SevenNet-l3i5 (machine-learned potential) run on Lu3GaO6 in R-3 finished: formation energy = -3.2 eV/atom